{"compound": "zinc-blende SiC (3C, F-43m) with 6.25% Sn substitution on the C sublattice (3.0×10²¹ dopants/cm³)", "system": "periodic dopants in the neutral charge state, lattice vectors of the r2SCAN-relaxed undoped host, spin-orbit effects omitted", "method": "HSE06 on r²SCAN geometries", "remark": "not checked against measurements; the valence band edge is ill-defined", "calculated mean energy of the Sn p level in the gap (above the valence band edge) [eV]": 0.71, "calculated bottom of the Sn p level in the gap (above the valence band edge) [eV]": 0.66, "calculated top of the Sn p level in the gap (above the valence band edge) [eV]": 0.76, "filling of the Sn p level in the gap [%]": 100, "share on Sn of the Sn p level in the gap [%]": 35}
{"compound": "Sn-doped 4H-SiC (P6₃mc, 0.781% of C sites substituted, 3.8×10²⁰ cm⁻³)", "system": "uncharged dopants in a regular array, each on a hexagonal site next to 4 silicon atoms, r2SCAN lattice as before doping, 3m symmetry at the dopant, SOC ignored", "method": "r2SCAN", "remark": "not checked against measurements; another form is close in energy, and other methods may prefer it", "calculated mean energy of the Sn p level in the gap (above the valence band edge) [eV]": 0.71, "calculated bottom of the Sn p level in the gap (above the valence band edge) [eV]": 0.51, "calculated top of the Sn p level in the gap (above the valence band edge) [eV]": 1.03, "filling of the Sn p level in the gap [%]": 100, "share on Sn of the Sn p level in the gap [%]": 32}
{"compound": "zinc-blende SiC (3C, F-43m) with 3.12% Sn substitution on the C sublattice (1.5×10²¹ dopants/cm³)", "system": "periodic dopants in the neutral charge state, lattice vectors of the r2SCAN-relaxed undoped host, spin-orbit effects omitted", "method": "TASK on r²SCAN geometries", "remark": "not checked against measurements; the valence band edge is ill-defined", "calculated mean energy of the Sn p level in the gap (above the valence band edge) [eV]": 0.79, "calculated bottom of the Sn p level in the gap (above the valence band edge) [eV]": 0.40, "calculated top of the Sn p level in the gap (above the valence band edge) [eV]": 1.08, "filling of the Sn p level in the gap [%]": 100, "share on Sn of the Sn p level in the gap [%]": 33}
{"compound": "zinc-blende SiC (3C, F-43m) containing 7.6×10²⁰ Sn atoms/cm³ in place of 1.56% of the C atoms", "system": "periodic dopants in the neutral charge state, lattice vectors of the r2SCAN-relaxed undoped host, spin-orbit effects omitted", "method": "r2SCAN", "remark": "not checked against measurements", "calculated mean energy of the Sn p level in the gap (above the valence band edge) [eV]": 0.88, "calculated bottom of the Sn p level in the gap (above the valence band edge) [eV]": 0.48, "calculated top of the Sn p level in the gap (above the valence band edge) [eV]": 1.16, "filling of the Sn p level in the gap [%]": 100, "share on Sn of the Sn p level in the gap [%]": 32}